Q: What does HSE06 give for B₂SiGe₃P₂ (space group C2)?
A: The mean interatomic distance between silicon and its 2 nearest neighbouring atoms is 2.019 Å and the mean interatomic distance between germanium and its 2 nearest neighbouring atoms is 2.079 Å.